## ordered GeTe$_{0.2}$S$_{1.8}$ in No. 81
r2SCAN results
net spin moment: 0.00 Bohr magnetons per atom

## Ta$_{2}$Si$_{3}$N$_{6}$ in No. 166
r2SCAN results
formation enthalpy: -1.04 eV/atom

## Rh3In5SiTe in Fmm2, (011) surface
PBEsol results
surface energy: 1.05 J m⁻²

## ordered InAs$_{0.25}$P$_{0.75}$ in No. 215
r²SCAN+rVV10 results
computed minimum direct band gap: 0.80 eV

## SnSb in No. 63
r²SCAN+rVV10 results
ρ$_{calc}$: 6.70 g/cc
cohesive energy (E$_{coh}$): 3.07 eV/atom
electronic density of states at the Fermi level N(E$_{F}$): 0.387 per eV per atom
measured: SnSb (B1, Fm-3m): density = 6.94 g/cm³

## Au$_{2}$BaO$_{4}$ in No. 88
DD-r²SCANH with spin-orbit coupling results
computed band gap E$_{g}$: 3.25 eV

## orthorhombic InS in Pnnm
PBEsol results
shear elastic modulus: 20 GPa
E: 51 GPa

## Cu$_{2}$AgO$_{4}$ in No. 12
r2SCAN results
formation enthalpy: -0.32 eV/atom